{"formula": "Ag3Cu", "sg": "Pm-3m", "case": "at the lattice parameters of PdAg3", "xc": "WC", "remark": "doubtful", "mean Fermi velocity [10⁵ m/s]": 10.06}
{"formula": "In2PbSn", "sg": "I-4m2", "case": "[010] axis strained uniaxially by +2%", "xc": "HSE06 hybrid DFT", "remark": "doubtful", "mean Fermi velocity [10⁵ m/s]": 10.58, "energy relative to the unstrained cell [meV/atom]": 0.069}
{"formula": "MgAg2Sn", "sg": "P4/mmm", "xc": "HISS", "remark": "doubtful", "mean Fermi velocity [10⁵ m/s]": 12.15}
{"formula": "AuInPd2", "sg": "P4/mmm", "xc": "MS2", "remark": "doubtful", "mean Fermi velocity [10⁵ m/s]": 8.373}
{"formula": "GaNb", "sg": "Cmcm", "xc": "rSCAN", "mean Fermi velocity [10⁵ m/s]": 4.581}
{"formula": "Ag2InNi", "sg": "I4/mmm", "xc": "r2SCAN meta-GGA", "remark": "doubtful", "mean Fermi velocity [10⁵ m/s]": 8.673}
{"formula": "Cu3Au-type Pt3V", "case": "[111] axis strained uniaxially by -1%", "xc": "DFT (PBEsol)", "remark": "doubtful", "mean Fermi velocity [10⁵ m/s]": 2.511}
{"formula": "PtRhRu2", "sg": "P2/m", "xc": "DFT (PBEsol)", "mean Fermi velocity [10⁵ m/s]": 4.540, "shear modulus (Hill average) [GPa]": 185.5, "Young's modulus (Hill average) [GPa]": 466.5, "Drude plasma energy (mean over directions) [eV]": 8.339, "resistivity times mean free path, ρλ (mean over directions) [10⁻¹⁶ Ω m²]": 4.117, "Poisson's ratio (Hill average)": 0.257}
{"formula": "GaGe2Y", "sg": "P4/mmm", "xc": "HSE06 hybrid DFT", "remark": "doubtful", "mean Fermi velocity [10⁵ m/s]": 7.861}
{"formula": "Hf2MnRh", "sg": "P4/mmm", "case": "[110] axis strained uniaxially by +1.6%", "xc": "MN15-L", "remark": "doubtful", "mean Fermi velocity [10⁵ m/s]": 4.300}
{"formula": "Mg2LiNi", "sg": "P4/mmm", "case": "on the lattice of Mg2PdNi", "xc": "rMS-RPBEl", "remark": "doubtful", "mean Fermi velocity [10⁵ m/s]": 6.253}
{"formula": "PdNiAuIn", "sg": "Pmmm", "xc": "OFR2", "remark": "doubtful", "mean Fermi velocity [10⁵ m/s]": 3.961}
{"formula": "Mg2ZnIn", "sg": "Cmmm", "case": "on the lattice of Mg2AuIn", "xc": "DFT-LDA", "remark": "doubtful", "mean Fermi velocity [10⁵ m/s]": 9.881}
{"formula": "CdPt3", "sg": "Pm-3m", "case": "at the lattice parameters of Pt3Ag", "xc": "HSE06 hybrid DFT", "remark": "doubtful", "mean Fermi velocity [10⁵ m/s]": 5.022}
{"formula": "Ba2CuZn", "sg": "P4/mmm", "case": "at the lattice parameters of Ba2AuCu", "xc": "HSE06 hybrid DFT", "remark": "doubtful", "mean Fermi velocity [10⁵ m/s]": 4.350}
{"formula": "L10 AuCu", "case": "[001] axis strained uniaxially by -0.8%", "xc": "WC", "remark": "doubtful", "mean Fermi velocity [10⁵ m/s]": 9.323}
{"formula": "Hf2RhZr", "sg": "P4/mmm", "xc": "rSCAN", "remark": "doubtful", "mean Fermi velocity [10⁵ m/s]": 3.215}
{"formula": "BaY", "sg": "P-3m1", "xc": "HSE06 hybrid DFT", "remark": "doubtful", "mean Fermi velocity [10⁵ m/s]": 2.280}
{"formula": "InTi3", "sg": "Pm-3m", "xc": "DFT-LDA", "remark": "doubtful", "mean Fermi velocity [10⁵ m/s]": 2.152}
{"formula": "PdCu2Ag", "sg": "P4/mmm", "xc": "DFT (PBEsol)", "remark": "doubtful", "mean Fermi velocity [10⁵ m/s]": 7.756}
{"formula": "AuBCa2", "sg": "R3m", "case": "at the lattice parameters of Ca2IrB", "xc": "rSCAN", "remark": "doubtful", "mean Fermi velocity [10⁵ m/s]": 4.222}
{"formula": "NiRuW2", "sg": "Pmm2", "case": "[001] axis strained uniaxially by -1%", "xc": "HSE06 hybrid DFT", "mean Fermi velocity [10⁵ m/s]": 4.398, "energy relative to the unstrained cell [meV/atom]": 1.585, "uniaxial stress, positive in tension [GPa]": -3.610}
{"formula": "Pd3Zn", "sg": "Pmmm", "xc": "DFT (PBEsol)", "mean Fermi velocity [10⁵ m/s]": 3.009, "Drude plasma energy (mean over directions) [eV]": 5.289, "resistivity times mean free path, ρλ (mean over directions) [10⁻¹⁶ Ω m²]": 9.177}
{"formula": "AlZn", "sg": "R-3m", "xc": "BEEF-vdW", "remark": "doubtful", "mean Fermi velocity [10⁵ m/s]": 11.64}